Hg3Cd2Se5 in R3m (on the lattice of Hg3Zn2Se5) was studied in r2SCANh, where its theoretical bandgap energy equals 0.43 eV.
HgCuAs in P63mc was studied in SOGGA, where its theoretical bandgap energy equals 0.00 eV.